Computed values

r²SCAN gives the F–Si complex (F_i–Si_Ge) in Ge (at the measured lattice, charge -1, C3v symmetry, atom: the defect's F, with 1 Si and 9 Ge as neighbours) (remark: the cell may be too small; may depend on the cell's size and k-points) an Einstein wavenumber ν̃_E in the stiffest direction with the remaining atoms held fixed of 379 cm^-1, a second-highest vibrational wavenumber from the single-atom partial Hessian (all other atoms frozen) of 253 cm^-1 and an Einstein-oscillator wavenumber ν̃_E for one atom vibrating along its axis of smallest force constant in an otherwise rigid lattice of 252 cm^-1.
RPBE//rev-vdW-DF2 gives the surface reaction HCHO_ads → HCO_ads + H_ads on Ru(0001) with 11.8 × 10¹⁴ cm⁻² of preadsorbed O (1.02 nm² cell) (remark: not checked against measurements) a ΔE of reaction with adsorbates at infinite separation of -0.02 eV.